With PBEsol ΔSCF on r²SCAN+rVV10 geometries, we obtain for a C atom (in C8H25N4Zr; bonded to 3 H and N; one of 8 alike) of reacted Zr(NMe2)4 (turned into C8H25N4Zr (with H from the slab, on Hf and O)) on amorphous HfO$_2$ bearing 6.7 OH groups per square nanometer (coverage 0.84 per nm²) (remark: its lab check passed, but had no case like this; one small patch, and a learned potential made the glass; other products may be lower) a C 1s BE (vs. E$_{vac}$ of the adsorbate-free surface, one-point calibration to experiment) of 290.34 eV.
With HSE06-D3(BJ)//r²SCAN+rVV10, we obtain for the etch step *Zr + *OH + HF(g) → *Zr-F + H2O(g) (HF turning OH into H2O; once the site has reacted with 1 HF) on bare m-ZrO$_2$(-111) surface (1.33 nm² cell) (remark: not checked against measurements; other bonds change too) an adsorption energy before reaction (negative if bound) of -0.63 eV.
With PBEsol, we obtain for a random distribution of interstitial nitrogen in Mo (Im-3m) (3.0 per 100 lattice sites) a smallest nearest-neighbour separation between nitrogen atoms of 3.03 Å, a minimum interatomic distance r$_{min}$ for N-Mo pairs of 1.94 Å and a smallest nearest-neighbour separation between molybdenum atoms of 2.47 Å.
With rev-vdW-DF2, we obtain for an ordered monolayer of the phosphonic acid C12H27O3P (R-PO(OH)2 → RPO3* + H2, R = dodecyl) on Cu(100) (clean surface) (3.94 molecules per nm², 1 per cell) (remark: this kind of calculation missed its lab check; such tilts were far too large) a tilt angle of the tails relative to the surface normal of 43 °.
Calculations on substitutional hafnium on the aluminum site ($\mathrm{Hf_{Al}}$) in sapphire (Al$_2$O$_3$) (charge +1, no free-carrier scattering, 1e20 defects/cm³, averaged over directions) with r²SCAN + T-matrix and Boltzmann transport (remark: this method missed its lab check on dopants that give free carriers; the defect's scattering is probably a little low; may not be converged in the phonon mesh) yield a lattice thermal conductivity κ$_L$ at 300 K including only the force-constant perturbation of the defect of 33.9 W/m·K.
Calculations on the Σ3(55-4)/(-1-18)[1-10] asymmetric tilt boundary of body-centered cubic niobium with RPBE (remark: the same calculation in r2SCAN missed its lab check) yield a grain boundary energy per unit area of 0.578 J/m2.
Calculations on an oxygen interstitial ($\mathrm{O_{i}}$) in zincblende AlP (F-43m) (charge -2) with r²SCAN yield a distance between O and its 4 nearest Al neighbours of 1.96 Å, a harmonic oxygen–aluminum stretch constant for the 4 closest aluminum atoms of 2.5 eV/Å², a distance between O and its 6 nearest P neighbours of 2.89 Å and a harmonic oxygen–phosphorus stretch constant for the 6 closest phosphorus atoms of 3.1 eV/Å².
With LAK on r²SCAN geometries, we obtain for a Ga atom (bonded to 5 O; 3.92 Å from the defect) at an O vacancy holding one H (charge +1; as H on metal; the missing O was bonded to 3 In and 1 Ga; nearest metals Ga at 1.9 Å, In at 2.2 Å, In at 2.4 Å, In at 2.6 Å and Zn at 3.3 Å) in low-density a-InGaZnO$_4$ (ρ = 5.53 g/cm³) (remark: such values missed their lab check; a learned potential made the glass; includes a lasting rearrangement of the glass) a ⁷¹Ga C_Q of 14.6 MHz.
With LDA, we obtain for GaN:Li,Nb (12.5 and 12.5 cat%, respectively), layered hexagonal structure with the layers fixed flat (stress-free, one quasi-random Ga36Li6Nb6N48 cell) (remark: not checked against measurements) a relative energy with respect to the wurtzite phase of 188.5 meV per formula unit.
With r²SCAN+rVV10, we obtain for the band of the O-H stretch of OH bonded to Hf and Si (one mode per cell) at the reacting site before the step Hf-O-H* + HfCl4 → Hf-O-HfCl3* + HCl (earlier: HfCl4 binds at O-H and loses Cl as HCl, then H2O replaces the grafted group's Cl with OH, releasing HCl (three times)) on α-cristobalite SiO2(101) with 4.9 single silanols per nm² (1.6 nm² cell) (remark: such values missed their lab check in r2SCAN+rVV10) a band position (harmonic approximation) of 3693 cm^-1, an anharmonic frequency (Morse estimate) of 3501 cm^-1 and a harmonic freq. (deuterated, H → D) of 2688 cm^-1.
With rev-vdW-DF2, we obtain for the H-transfer step from adsorbed CH$_3$C(CH)CH$_3$ to the Ru(10-11) surface, CH$_3$C(CH)CH$_3$* → CH$_3$C(C)CH$_3$* + H* (remark: not checked against measurements) a ΔE of reaction with adsorbates at infinite separation of -0.58 eV.
Calculations on an O atom (bonded to C; 6.2 Å above the adsorbate-free surface's top heavy atom) of intact adsorbed Mo(CO)6 on pristine TiN (100) facet (coverage 0.86 per nm²) with r²SCAN ΔSCF on r²SCAN+rVV10 geometries (remark: not checked against measurements; a charge-transfer final state, so the main line may lie higher) yield a shift in oxygen 1s binding energy, referred to the vacuum level by adding the adsorbate-free surface's work function, from that of oxygen bonded to carbon in molybdenum hexacarbonyl vapor of -3.84 eV and a final-state (screening) part of the O 1s shift (relative to O bonded to C in gaseous hexacarbonylmolybdenum, after adding the adsorbate-free surface's work function) of -2.41 eV.